Computed values

When a-Ge₃₀P₁₀Te₁₈Se₄₂ (at.%) is calculated with r²SCAN (remark: a learned potential made the glass), the static dielectric constant is 13.2.

We ran r²SCAN on a-Ga₂O₃-ZnO-In₂O₃ (molar ratio 58:31.9:10.1) (remark: a learned potential made the glass) and found that its static dielectric constant is 12.7.

When amorphous Zn74W20Ga6 oxide is calculated with r²SCAN (remark: a learned potential made the glass), the static dielectric constant is 12.5.

When a-ZnO-SnO₂ (molar ratio 55:45) is calculated with r²SCAN (remark: a learned potential made the glass), the static dielectric constant is 14.5.